crystal  symmetry  method  normalized first moment of the occupied Sb 5s projected density of states about E_F [eV]  per-atom electron population of the occupied Sb(5p) states  per-atom electron population of the occupied Se(4p) states  normalized first moment of the occupied Se 4p projected density of states about E_F [eV]
Ag1 In4 Sb1 Se8  R3m  r²SCAN+rVV10  -8.00  2.4  4.6  -2.84